Formula & Space group & Case & Method & Remark & Result \\
\hline
V_As centre in the near-interface region of Al$_{2}$O$_{3}$ on cation-terminated In$_{0.5}$Ga$_{0.5}$As(001) & - & In$_{0.5}$Ga$_{0.5}$As side, 4.9 Å from interface 1, i.e. the upper (001) face of In$_{0.5}$Ga$_{0.5}$As with cation termination meeting Al$_{2}$O$_{3}$ & HSE06 & one site in one model; one charge is only metastable; includes a wider rearrangement of the stack; this method missed its lab check & energy of the +3/+1 transition level relative to the valence-band edge of In$_{0.5}$Ga$_{0.5}$As -0.27 eV; energy of the +2/+1 transition level relative to the valence-band edge of In$_{0.5}$Ga$_{0.5}$As -0.56 eV; energy of the +1/0 transition level relative to the valence-band edge of In$_{0.5}$Ga$_{0.5}$As 0.84 eV; energy of the +1/-1 transition level relative to the valence-band edge of In$_{0.5}$Ga$_{0.5}$As 0.77 eV; energy of the 0/-1 transition level relative to the valence-band edge of In$_{0.5}$Ga$_{0.5}$As 0.70 eV; energy of the -1/-2 transition level relative to the valence-band edge of In$_{0.5}$Ga$_{0.5}$As 1.17 eV \\
the gas-phase protolysis GeCl(OH)3 + H2O → Ge(OH)4 + HCl & - & - & PBE0-D3(BJ)//ωB97X-D3(BJ) & - & enthalpy change from reactants to products at 298 K 28.9 kJ/mol \\
fluorinated wurtzite ZnO(10-10) with 11.9 F per nm² & - & surface Zn atom (bonded to 2 O and F, and to F of the adsorbate; 2.6 Å below the adsorbate-free surface's top heavy atom) beside intact adsorbed MoF6, adsorption density 0.75 nm⁻² & PBEsol ΔSCF on r2SCAN+rVV10 geometries & its lab check passed, but had no case like this; the surface is metastable, as it has a lower form; partly dissociated, with a bond stretched by over 18%; its calibration, in a metal, may not carry over; at best metastable, as a reacted form is lower; a bond of the surface opens & BE(Zn 2p3/2) relative to E$_{vac}$ of the surface prior to adsorption (single-line experimental calibration) 1028.52 eV \\
structurally distorted (100)-oriented cubic TaN with a bare surface & - & surface Ta atom (bonded to 5 N, and to S of the adsorbate; 0.5 Å below the adsorbate-free surface's top heavy atom) beside reacted SOCl2 (split into OS (on Ta) and 2 × Cl (on Ta)), adsorption density 0.65 nm⁻² & r2SCAN+rVV10 & the thin slab distorts; the surface is metastable, as it has a lower form; other products may be lower & min. Ta-N bond distance 2.21 Å; maximum Ta–N bond length 2.33 Å; Ta–S bond length to the adsorbate 2.44 Å \\
MnCl$_{2}$(10-14) & - & reaction Mn(en)* + 2 Cl* → Mn vacancy + MnCl2(en)(g) (en = ethylenediamine) at a top Mn atom (originally bonded to 5 Cl), surface area of 1.58 nm² per cell & rev-vdW-DF2//r2SCAN+rVV10 & not checked against measurements & desorption energy of the volatile etch product 2.17 eV \\
amorphous In-Ga-Zn oxide (In:Ga:Zn = 2:3:1) & - & O atom (bonded to 2 In, 1 Ga and 1 Zn; 3.61 Å from the defect) at an O vacancy with one H 4.2 Å away (charge -1; as H on metal; the missing O was bonded to 2 In and 2 Ga; the metals nearest to the vacant site are In at 1.6 Å, Zn at 1.8 Å, Ga at 1.9 Å, Ga at 3.1 Å and Ga at 3.6 Å) & LAK on r2SCAN geometries & such values missed their lab check; a learned potential made the glass; it may ionize in a larger cell; metals trap two of the electrons, and in HSE06 such forms are almost never as stable as charge +1 & ¹⁷O quadrupole coupling C_Q (eQV_zz/h) -3.18 MHz \\
monoclinic zirconium(IV) oxide & - & Os$_{\mathrm{Zr}}$ center, charge +2, spin 1, about C1 symmetry, nucleus: O with 1 Os at 1.98 Å and 2 Zr at 2.13 Å, 1.98 Å from the atom with the most spin & HSE06 & - & principal component of A(¹⁷O) with the smallest absolute value 1.32 MHz; ¹⁷O A-tensor eigenvalue of intermediate magnitude -2.32 MHz; oxygen-17 hyperfine interaction tensor eigenvalue farthest from zero -12.1 MHz; core correction A$_{1c}$ to the ¹⁷O Fermi-contact hyperfine coupling 2.71 MHz \\
amorphous Ga-Zn oxide (Ga:Zn = 2:1) & - & H atom (of a hydroxyl; nearest O at 0.975 and 1.93 Å; its O has Ga at 1.91 Å (which has 5 O), Zn at 1.94 Å (4 O)) at interstitial H (charge +1; as a hydroxyl; nearest metals Zn at 2.3 Å, Ga at 2.4 Å, Ga at 2.9 Å, Zn at 3.0 Å and Ga at 3.1 Å) & r²SCAN & such values missed their lab check, which had only other elements; a learned potential made the glass; includes a lasting rearrangement of the glass & ²H C_Q 0.262 MHz; EFG tensor asymmetry 0.11 \\
hydroxylated monoclinic HfO$_{2}$(-111) surface (2.3 terminal OH/nm², 2.3 bridging OH/nm²) & - & F atom (bonded to Ti; accepting an H bond from O; one of 2 alike) of intact adsorbed TiF4, adsorption density 0.76 nm⁻² & r2SCAN ΔSCF on r2SCAN+rVV10 geometries & its lab check passed, but had no case like this & BE(F 1s) relative to E$_{vac}$ of the surface prior to adsorption (single-line experimental calibration) 689.79 eV \\
complex of substitutional Ga_B and a neighboring H adatom in an isolated h-BN monolayer & - & - & HSE06 & depends on the cell's size; not checked against measurements & formation energy when neutral (from solid Ga, H2 gas and α-B) 4.73 eV \\
amorphous indium gallium zinc oxide with an atomic ratio of In:Ga:Zn = 1:2:1 & - & Ga atom (bonded to 5 O; to 4 O without the defect; 3.58 Å from the defect) at interstitial H (charge -1; as H on metal; nearest metals Ga at 1.6 Å, In at 2.1 Å, Zn at 2.9 Å, Zn at 3.4 Å and Zn at 3.4 Å) & HSE06 on r2SCAN geometries & such values missed their lab check; a learned potential made the glass; usually not the lowest form at this charge; includes a lasting rearrangement of the glass; the sign means little, as η is near 1 & gallium-71 quadrupolar coupling C_Q -16.6 MHz \\
ordered Mg$_{0.25}$Zn$_{0.75}$Se & No. 215 & Mo$_{\mathrm{Mg}}$ center, alloy with ordered site occupancies & r²SCAN & the spin is unsure & local magnetic moment on the Mo atom in charge state 0, within its PAW sphere 3.10 μB; local magnetic moment on the Mo atom in charge state -1, within its PAW sphere 3.67 μB \\
solid Li2(hmds)2(C5H10O)2 (C5H10O has SMILES C1CCOCC1) & - & molecular crystal, SG P21/c, 4 f.u./primitive cell & rev-vdW-DF2 & - & ρ 1.071 g cm⁻³; lattice constant along the unique axis 19.600 Å \\
the gas-phase abstraction ScBr3 + CH3 → ScBr2 + CH3Br & - & - & ωB97X-D3(BJ) & - & r(C–Br) for the bond formed in the second product 1.93 Å; C–Br Mayer bond order in the second product (new bond) 1.00; C Hirshfeld charge (product 2) -0.10 e \\
Co (cobalt metal) & No. 225 & Cu-C pair (Cu on Co's site and interstitial C), separated by 3.95 Å, 1 host atom adjacent to both, 6 Co around C, 108-site supercell & r²SCAN & - & change in relaxation volume upon pair formation 0.3 Å^3; greatest distance moved by a host atom 0.12 Å; q$_{Bader}$(Cu) -0.15 e; shortest Cu-Co interatomic distance 2.44 Å; off-center displacement of Cu 0.02 Å; q$_{Bader}$(C) -0.96 e \\
a-Al$_{2}$O$_{3}$/bixbyite In$_{2}$O$_{3}$(001) & - & Fe on In's site with added H (charge +1; spin moment 5 μB; 3.8 Å into the bixbyite In2O3 from the interface; nearest its centre are Fe at 1.1 Å, H at 1.1 Å and O at 1.3 Å) in a stack & PBEsol on HSE06 geometries & atoms' shifts narrowly missed their lab check; one small model of the interface & defect-induced O 1s BE shift in the initial-state approximation (one atom, 3.9 Å from the defect center) 0.35 eV; defect-induced O 1s BE shift in the initial-state approximation (one atom, 4.0 Å from the defect center) 0.29 eV; defect-induced In 3d BE shift in the initial-state approximation (one atom, 4.1 Å from the defect center) 0.25 eV; defect-induced In 3d BE shift in the initial-state approximation (one atom, 4.2 Å from the defect center) 0.29 eV \\